According to PBE, a free-standing 2D crystal of InTe has an electron affinity of 4.02 eV. At the PBE level, a free-standing 2D crystal of MoSe₂ (using the MoS₂ cell parameters) shows an electron affinity of 3.76 eV. According to PBE, a free-standing 2D crystal of GeSe (+1.6% in-plane uniaxial strain perpendicular to the shortest lattice vector) (remark: doubtful) has an electron affinity of 3.83 eV. According to PBEsol, a free-standing 2D crystal of ordered Hf₀.₇₅Zr₀.₂₅Se₂ (uniaxial strain εxx = +3%, x ∥ shortest lattice vector) has an electron affinity of 5.12 eV. At the AM05 level, a sheet of GaSe (+2.4% biaxial strain in its plane) shows an electron affinity of 4.18 eV. At the revPBE level, a free-standing 2D crystal of CrFeBr₆ (remark: not the ground state) shows an electron affinity of 5.90 eV. At the PBE level, a free-standing 2D crystal of Bi₂ScIn₃Sb₂Te₁₂ (remark: doubtful) shows an electron affinity of 5.03 eV. According to PBEsol, a sheet of Mo2SeS3 (+1.6% biaxial strain in its plane) has an electron affinity of 4.45 eV. According to PBE, a sheet of GeBi2Te4 has an electron affinity of 4.14 eV. According to PBE, a free-standing 2D crystal of GeS (isotropic in-plane strain of -2.4%) has an electron affinity of 3.43 eV. According to r2SCAN, a free-standing 2D crystal of BSb (isotropic in-plane strain of +2%) has an electron affinity of 4.25 eV. According to HSE06@PBE, a free-standing 2D crystal of BiSb₃S₆ (remark: doubtful) has an electron affinity of 4.93 eV.